DFT results

* LiBe2GaTe4 in I-42m: r2SCAN calculated density 4.87 g/cc, E_hull (compound itself excluded from the hull) 34 meV atom⁻¹, cohesion energy 3.21 eV/atom
* Ta2AgKN4 in P-3m1: HSE06 calculated E_g (direct) 2.48 eV, calculated band gap in the presence of spin-orbit coupling 1.98 eV, calculated density 8.66 g/cc, E_hull (compound itself excluded from the hull) 185 meV atom⁻¹
* W2MgO6 in P4_2/mnm, (201)-oriented surface: r2SCAN surface formation energy 1.23 J/m²
* Bi3LaSr3 in Cc: HSE06 calculated E_g (direct) 1.09 eV